- monoclinic ZrO2, oxygen-oxygen pair (O_i–O_i), defect charge +2, C1 point symmetry: HSE06 at r²SCAN's lattice mean distance from O to 2 O neighbours (for the defect's O with the shorter distance to its nearest O) 1.426 Å, bond length O-O (the 2nd shortest at the defect) 1.452 Å